Simulation summary

Within DFT (r2SCAN), elpasolite Rb₂NaAlF₆ in Fm-3m is found to have a shear modulus of elasticity of 30 GPa and a Young modulus of 75 GPa.